crystal & space group & theory & result \\
\hline
WPtGe & #129 & r2SCAN & crystal density 15.39 g/cm³; mean nearest-neighbour distance 2.762 Å; a-axis lattice constant 2.800 Å; c-axis lattice parameter 12.43 Å; average of the 12 shortest interatomic distances from the Ge site 2.923 Å \\
Ni$_3$Bi & #69 & r2SCAN & crystal density 11.80 g/cm³; mean nearest-neighbour distance 2.666 Å; mean nearest-neighbour (NN) distance of bismuth for a coordination number of 12 2.676 Å \\
Hf$_2$CB & #141 & r2SCAN & crystal density 11.95 g/cm³; mean nearest-neighbour distance 2.302 Å; a-axis lattice constant 4.730 Å; c-axis lattice parameter 9.433 Å; average of the 6 shortest interatomic distances from the B site 2.390 Å \\
VGa & #11 & r2SCAN & crystal density 7.254 g/cm³; mean nearest-neighbour distance 2.511 Å; mean nearest-neighbour (NN) distance of vanadium for a coordination number of 11 2.687 Å \\